DFT results

KPt₂As₂ (I4/mmm) / r²SCAN+rVV10 / formation energy per atom -0.44 eV atom⁻¹
RbK₂ScBr₆ (R3) / rev-vdW-DF2 / formation energy per atom -2.06 eV atom⁻¹